Within LDA+SOC, rock salt neptunium monoselenide(110) surface (8.0-Å-thick slab) is found to have a work function Φ of 3.19 eV.